First-principles data

| Crystal | Space group | Method | 44 component of the elastic stiffness tensor in Voigt notation [GPa] | 55 component of the elastic stiffness tensor in Voigt notation [GPa] | 66 component of the elastic stiffness tensor in Voigt notation [GPa] |
|---|---|---|---|---|---|
| WMg2CaN4 | Pmn21, orthorhombic | r²SCAN | 50.7 | 71.7 | 64.2 |